Computed values

With HISS, we obtain for V_O with added H near the a-HfO₂/a-InGaZn₄O₇ interface (a-InGaZn₄O₇ side of interface 1, d = 0.6 Å) (remark: one site in one model; one charge is only metastable; the glass itself may hold the carrier; the passivant doesn't stay bonded at the defect; a nearby site is lower; a lower state of another sort isn't counted; includes a wider rearrangement of the stack; its depth differs with its charge; the same calculation in HSE06 missed its lab check) a +3/+1 CTL referenced to the VBM of amorphous InGaZn₄O₇ of 3.91 eV. Calculations on V_O near the a-Al₂O₃/a-InGaZn₄O₇ interface (mixed Al/Ga/Zn coordination (1/2/1), 1.0 Å inside a-InGaZn₄O₇ from interface 1) with TASK (remark: one site in one model; a metastable level in HSE06; the glass itself may hold the carrier; not converged with the cell's size; the same calculation in HSE06 missed its lab check) yield a +1/0 CTL referenced to the VBM of amorphous InGaZn₄O₇ of 1.42 eV.